First-principles data

BaSr2O3 (space group P-3m1) by r²SCAN → elongation of the equilibrium shape 1.01, flatness of the equilibrium shape 1, share of the equilibrium shape on its main form of face 100 %, mean surface energy of the equilibrium shape 0.516 J/m², formation energy of a 5 nm particle -2.795 eV per atom, sphericity of the equilibrium shape 0.81
La16Pd31B32C16Sb (space group I-42m) by r²SCAN → density 7.89 g/cm³, energy above competing phases 68 meV/atom, cohesive energy 5.89 eV/atom, states at Fermi level 0.35 per eV per atom